{"formula": "β-SeO2", "sg": "Pmc21", "case": "(110) surface", "xc": "r²SCAN+rVV10", "valence band maximum below the vacuum level [eV]": 7.78}
{"formula": "CeAg8Te6", "sg": "R-3", "xc": "r²SCAN+rVV10", "D_calc [g/cm3]": 7.61, "energy relative to competing phases [meV/atom]": 21, "cohesive energy of the solid [eV/atom]": 3.33}
{"formula": "CaCo2Ni3", "sg": "Cmmm", "xc": "r²SCAN+DMFT at 600 K with a fixed double counting, paramagnetic", "Eg (DMFT, paramagnetic) [eV]": 0.0, "largest equal-time local moment along one axis in DMFT [Bohr magnetons]": 1.53, "maximum persistent local moment μ_loc (one Cartesian component, paramagnetic DMFT) [Bohr magnetons]": 0.74}
{"formula": "Mo3Mn3B4", "sg": "Amm2", "xc": "r²SCAN", "calculated VBM–CBM gap [eV]": 0.00}